Calculated properties

B2 RhY [Pm-3m] by LDA (remark: without LO-TO splitting) → highest zone-center phonon frequency 147 cm-1